With PBEsol, we obtain for Y3LaP4 [Pm-3m] a shear modulus (Hill average) of 56.83 GPa, a Young's modulus (Hill average) of 139.8 GPa, a highest zone-centre vibration of the computed cell of 290.8 cm⁻¹, an energy of mixing from LaP and YP in the Fm-3m structure of 37.86 meV/atom, a Poisson's ratio (Hill average) of 0.230 and a longitudinal speed of sound in a polycrystal of 5.848 km/s.
With PET-OMAD-S (machine-learned potential), we obtain for Be3MgSe4 [P-43m] a shear modulus (Hill average) of 34.97 GPa, a Young's modulus (Hill average) of 89.32 GPa, a highest zone-centre vibration of the computed cell of 540.1 cm⁻¹, an energy of mixing from MgSe and BeSe in the F-43m structure of 67.71 meV/atom, a Poisson's ratio (Hill average) of 0.277 and a longitudinal speed of sound in a polycrystal of 5.326 km/s.
Calculations on BaCuSn [P63/mmc] with MACE-MPA-0 (machine-learned potential) yield a shear modulus (Hill average) of 14.24 GPa, a Young's modulus (Hill average) of 37.59 GPa, an elastic constant C11 of 55.88 GPa, an elastic constant C12 of 37.51 GPa, an elastic constant C13 of 19.67 GPa and an elastic constant C33 of 51.22 GPa.
With PET-OMat-S (machine-learned potential), we obtain for Pb5SSe3Te [R3m] a shear modulus (Hill average) of 22.12 GPa, a Young's modulus (Hill average) of 56.65 GPa, an elastic constant C11 of 71.14 GPa, an elastic constant C12 of 24.29 GPa, an elastic constant C13 of 34.20 GPa and an elastic constant C33 of 60.11 GPa.
Calculations on VCoO3 [Cmcm] with PET-OMat-S (machine-learned potential) yield a shear modulus (Hill average) of 22.48 GPa, a Young's modulus (Hill average) of 63.19 GPa, a Poisson's ratio (Hill average) of 0.406, a longitudinal speed of sound in a polycrystal of 6.270 km/s, a transverse speed of sound in a polycrystal of 2.497 km/s and an elastic Debye temperature of 345.0 K.
With MACE-MPA-0 (machine-learned potential), we obtain for SrCaAg2Cl6 [R3] a shear modulus (Hill average) of 6.80 GPa, a Young's modulus (Hill average) of 19.01 GPa, an elastic constant C11 of 42.58 GPa, an elastic constant C12 of 26.31 GPa, an elastic constant C13 of 25.73 GPa and an elastic constant C33 of 38.68 GPa.
Calculations on RuPtAl2 [P4/mmm] with MACE-MPA-0 (machine-learned potential) yield a shear modulus (Hill average) of 103.2 GPa, a Young's modulus (Hill average) of 267.9 GPa, an elastic constant C11 of 359.7 GPa, an elastic constant C12 of 145.1 GPa, an elastic constant C13 of 171.4 GPa and an elastic constant C33 of 292.2 GPa.
Calculations on Sn2Co2Ge [P-3m1] with SevenNet-0 (machine-learned potential) (remark: doubtful: it relaxed to a cell whose proportions differ from the given one's by over 8%) yield a shear modulus (Hill average) of 20.62 GPa, a Young's modulus (Hill average) of 58.08 GPa, an elastic constant C11 of 141.7 GPa, an elastic constant C12 of 99.29 GPa, an elastic constant C13 of 91.54 GPa and an elastic constant C33 of 115.0 GPa.
With PBEsol, we obtain for AlGaSb2 [P2/m] a shear modulus (Hill average) of 25.89 GPa, a Young's modulus (Hill average) of 66.20 GPa, a Poisson's ratio (Hill average) of 0.278, a Vickers hardness (empirical estimate) of 3.910 GPa, a longitudinal speed of sound in a polycrystal of 4.188 km/s and a transverse speed of sound in a polycrystal of 2.321 km/s. In experiments on Al0.5Ga0.5Sb (alloy, F-43m), the Knoop hardness is 335 kgf/mm², or 3.29 GPa (polycrystal).
With HSE06+D3(BJ), we obtain for Sc3BrCl2I6 [Cm] a shear modulus (Hill average) of 3.51 GPa, a Young's modulus (Hill average) of 9.36 GPa, a highest zone-centre vibration of the computed cell of 435.9 cm⁻¹, an energy of mixing from ScBrI2 and ScClI2 in the Cm structure of 0.136 meV/atom and a Poisson's ratio (Hill average) of 0.333.
With MACE-MPA-0 (machine-learned potential), we obtain for TaScN2O [Pmc21] a shear modulus (Hill average) of 55.43 GPa, a Young's modulus (Hill average) of 147.9 GPa, a Poisson's ratio (Hill average) of 0.335, a longitudinal speed of sound in a polycrystal of 5.527 km/s, a transverse speed of sound in a polycrystal of 2.755 km/s and an elastic Debye temperature of 398.9 K.
Calculations on Hg4ZnSe5 [I-4m2] with PBEsol yield a shear modulus (Hill average) of 16.14 GPa, a Young's modulus (Hill average) of 44.01 GPa, an elastic constant C11 of 79.63 GPa, an elastic constant C12 of 33.06 GPa, an elastic constant C13 of 48.11 GPa and an elastic constant C33 of 66.75 GPa.
With MACE-MPA-0 (machine-learned potential), we obtain for AlHfSr2O6 [Fm-3m] a shear modulus (Hill average) of 69.51 GPa, a Young's modulus (Hill average) of 180.5 GPa, an elastic constant C11 of 254.9 GPa, an elastic constant C12 of 96.16 GPa, an elastic constant C44 of 63.63 GPa and a Poisson's ratio (Hill average) of 0.298.
With PET-MAD-S 1.6 (machine-learned potential), we obtain for Al6Cu2Pt3Ru [I4mm] a shear modulus (Hill average) of 58.17 GPa, a Young's modulus (Hill average) of 153.8 GPa, a highest zone-centre vibration of the computed cell of 364.5 cm⁻¹, a Poisson's ratio (Hill average) of 0.322, a longitudinal speed of sound in a polycrystal of 4.757 km/s and a transverse speed of sound in a polycrystal of 2.437 km/s.
With PET-OMAD-S (machine-learned potential), we obtain for Zn3HfCd2 [P4/mmm] a shear modulus (Hill average) of 22.58 GPa, a Young's modulus (Hill average) of 62.16 GPa, an elastic constant C11 of 101.5 GPa, an elastic constant C12 of 75.22 GPa, an elastic constant C13 of 76.83 GPa and an elastic constant C33 of 94.74 GPa.
Calculations on Al2B4N5P [R3] with PET-OMAD-S (machine-learned potential) yield a shear modulus (Hill average) of 121.5 GPa, a Young's modulus (Hill average) of 304.6 GPa, an elastic constant C11 of 475.9 GPa, an elastic constant C12 of 131.9 GPa, an elastic constant C13 of 93.09 GPa and an elastic constant C33 of 310.9 GPa.
Calculations on Ru2Pt3 [R-3m] with PET-OMat-S (machine-learned potential) yield a shear modulus (Hill average) of 93.88 GPa, a Young's modulus (Hill average) of 250.9 GPa, an elastic constant C11 of 441.9 GPa, an elastic constant C12 of 195.2 GPa, an elastic constant C13 of 156.3 GPa and an elastic constant C33 of 403.4 GPa.
With MACE-MPA-0 (machine-learned potential), we obtain for Ac4N2O2BrCl [Cm] a shear modulus (Hill average) of 25.82 GPa, a Young's modulus (Hill average) of 66.96 GPa, a highest zone-centre vibration of the computed cell of 465.1 cm⁻¹, a Poisson's ratio (Hill average) of 0.296, a longitudinal speed of sound in a polycrystal of 3.480 km/s and a transverse speed of sound in a polycrystal of 1.872 km/s.
Calculations on MgSO4 [Cmcm] with LDA yield a shear modulus (Hill average) of 58.45 GPa, a Young's modulus (Hill average) of 142.4 GPa, a Poisson's ratio (Hill average) of 0.218, a longitudinal speed of sound in a polycrystal of 7.162 km/s and a transverse speed of sound in a polycrystal of 4.300 km/s.
Calculations on Zn2PdNi2Ca [P-3m1] with MACE-MPA-0 (machine-learned potential) yield a shear modulus (Hill average) of 33.22 GPa, a Young's modulus (Hill average) of 85.26 GPa, an elastic constant C11 of 152.6 GPa, an elastic constant C12 of 70.65 GPa, an elastic constant C13 of 42.58 GPa and an elastic constant C33 of 59.32 GPa.
With PET-OMat-S (machine-learned potential), we obtain for Ni2TaAs2 [P-3m1] a shear modulus (Hill average) of 27.63 GPa, a Young's modulus (Hill average) of 78.18 GPa, an elastic constant C11 of 251.9 GPa, an elastic constant C12 of 146.7 GPa, an elastic constant C13 of 94.41 GPa and an elastic constant C33 of 217.1 GPa.
With HSE06, we obtain for GaAlBaO4 [P1] a shear modulus (Hill average) of 39.57 GPa, a Young's modulus (Hill average) of 102.2 GPa, a highest zone-centre vibration of the computed cell of 884.0 cm⁻¹, a Poisson's ratio (Hill average) of 0.291, a longitudinal speed of sound in a polycrystal of 5.418 km/s and a transverse speed of sound in a polycrystal of 2.940 km/s.
With PBEsol, we obtain for indium arsenate (InAsO4) [I41/a] a shear modulus (Hill average) of 51.23 GPa, a Young's modulus (Hill average) of 138.7 GPa, an elastic constant C11 of 295.7 GPa, an elastic constant C12 of 142.0 GPa and an elastic constant C13 of 111.8 GPa.
With PET-OMat-S (machine-learned potential), we obtain for CoLi2Ba2O2Se2 [I4/mmm] (remark: doubtful: it relaxed to a cell whose proportions differ from the given one's by over 8%) a shear modulus (Hill average) of 33.32 GPa, a Young's modulus (Hill average) of 83.70 GPa, an elastic constant C11 of 107.1 GPa, an elastic constant C12 of 52.80 GPa, an elastic constant C13 of 37.20 GPa and an elastic constant C33 of 67.18 GPa.
Calculations on K2GaScO4 [P2/m] with MACE-MPA-0 (machine-learned potential) yield a shear modulus (Hill average) of 52.47 GPa, a Young's modulus (Hill average) of 133.9 GPa, a Poisson's ratio (Hill average) of 0.276, a longitudinal speed of sound in a polycrystal of 6.530 km/s, a transverse speed of sound in a polycrystal of 3.633 km/s and an elastic Debye temperature of 507.0 K.
With PET-MAD-S 1.6 (machine-learned potential), we obtain for CdZn5S4Se2 [P3m1] a shear modulus (Hill average) of 28.15 GPa, a Young's modulus (Hill average) of 74.03 GPa, an elastic constant C11 of 105.6 GPa, an elastic constant C12 of 49.68 GPa, an elastic constant C13 of 40.70 GPa and an elastic constant C33 of 127.7 GPa.
Calculations on ikunolite (Bi4S3) with PET-OMAD-S (machine-learned potential) yield a shear modulus (Hill average) of 17.07 GPa, a Young's modulus (Hill average) of 44.84 GPa, an elastic constant C11 of 69.41 GPa, an elastic constant C12 of 32.40 GPa, an elastic constant C13 of 30.88 GPa and an elastic constant C33 of 44.45 GPa.
Calculations on Zn2Mg2Se3Te [Cm] with PBEsol yield a shear modulus (Hill average) of 17.93 GPa, a Young's modulus (Hill average) of 48.06 GPa, a highest zone-centre vibration of the computed cell of 304.3 cm⁻¹, an energy of mixing from Zn4Se3Te and Mg4Se3Te in the Cm structure of 37.76 meV/atom, a Poisson's ratio (Hill average) of 0.340 and a longitudinal speed of sound in a polycrystal of 4.107 km/s.
Calculations on SnAl2ZnP4 [I-42m] with PET-OMAD-S (machine-learned potential) yield a shear modulus (Hill average) of 39.30 GPa, a Young's modulus (Hill average) of 100.7 GPa, an elastic constant C11 of 110.8 GPa, an elastic constant C12 of 60.36 GPa, an elastic constant C13 of 59.14 GPa and an elastic constant C33 of 112.1 GPa.
With MACE-MPA-0 (machine-learned potential), we obtain for Mg2CaEuSr2 [I4/mmm] (remark: not the ground state) a shear modulus (Hill average) of 9.70 GPa, a Young's modulus (Hill average) of 24.14 GPa, an elastic constant C11 of 32.50 GPa, an elastic constant C12 of 3.77 GPa, an elastic constant C13 of 13.44 GPa and an elastic constant C33 of 17.27 GPa.
With PET-MAD-S 1.6 (machine-learned potential), we obtain for Hg2Zn4Se4TeS [Cm] a shear modulus (Hill average) of 21.31 GPa, a Young's modulus (Hill average) of 56.36 GPa, a Poisson's ratio (Hill average) of 0.323, a longitudinal speed of sound in a polycrystal of 3.612 km/s, a transverse speed of sound in a polycrystal of 1.849 km/s and an elastic Debye temperature of 210.1 K.
Calculations on MnVCs2F6 [Fm-3m] with PBEsol yield a shear modulus (Hill average) of 31.14 GPa, a Young's modulus (Hill average) of 81.83 GPa, an elastic constant C11 of 114.5 GPa, an elastic constant C12 of 52.66 GPa, an elastic constant C44 of 31.28 GPa and a largest spin moment on one atom of 4.382 μB.